DFT results

| Compound | System | Theory | Remark | Shortest W–W bond length [Å] | Largest bond length d(W–W) [Å] | Length of the W-Cl bond to the adsorbed species [Å] |
|---|---|---|---|---|---|---|
| W(110) (clean surface) | surface W atom (bonded to 10 W, and to Cl of the adsorbate; level with the adsorbate-free surface's top heavy atom; one of 8 alike) beside reacted Si(nPr)Cl3 (split into C3H7Si (on W) and 3 × Cl (on W)), θ = 0.88 nm⁻² | r2SCAN+rVV10 | other products may be lower | 2.68 | 3.17 | 2.53 |